crystal; system; functional; remark; result
amorphous SiO2 with 4.1 OH per nm²; "reaction [C2H3O2]* + MoO2Cl2 → Cl* + [C2H3O2]MoO2Cl at a full inhibitor layer of acetic acid (bound by AcOH + OH* → C2H3O2* + H2O; 3.4 per nm²), 1.45 nm² cell, gas at 10 Pa"; transition-state theory on rev-vdW-DF2//r2SCAN+rVV10; "not checked against measurements; a higher saddle may lie on the way; an unconfirmed saddle; one patch of a glass that a learned potential made; the slab has a lower form; with estimated vibrations"; log10 of the rate constant of the reaction from the adsorbed state in s⁻¹ (400 °C) 1.7
amorphous Si3N4 with 4.3 NH2 and 4.3 NH per nm²; "reaction [CH3O3S]* + Hf(NMe2)4 → NMe2* + [CH3O3S]Hf(NMe2)3 (Hf(NMe2)4 = tetrakis(dimethylamido)hafnium) at a full inhibitor layer of methanesulfonic acid (bound by MeSO3H + NH2* → CH3SO3* + NH3; 3.4 per nm²), less one molecule per cell,, 1.16 nm² cell, gas at 10 Pa"; transition-state theory on ωB97M-V//r2SCAN+rVV10; "not checked against measurements; an unconfirmed saddle; its edge-sharing tetrahedra may be unusually reactive; one patch of a glass that a learned potential made; the slab has a lower form; with estimated vibrations"; log10 of the rate constant of the reaction from the adsorbed state in s⁻¹ (250 °C) -2.5
OH-terminated amorphous Al2O3 (7.2 OH nm⁻²); "reaction [C5H7O2]* + Mo(NtBu)2(NMe2)2 → NMe2* + [C5H7O2]Mo(NtBu)2(NMe2) (Mo(NtBu)2(NMe2)2 = bis(tert-butylimido)bis(dimethylamido)molybdenum) at a full inhibitor layer of acetylacetone (enol) (bound by Hacac + OH* → C5H7O2* + H2O; 3.6 per nm²), lateral cell area 1.11 nm², under 10 Pa of gas"; transition-state theory on ωB97M-V//r2SCAN+rVV10; "not checked against measurements; a lower path may exist; crowded by its periodic images; from a constrained structure, not a true saddle; one patch of a glass that a learned potential made; the slab has a lower form; with estimated vibrations"; log10 of the rate constant of the reaction from the adsorbed state in s⁻¹ (250 °C) -46.2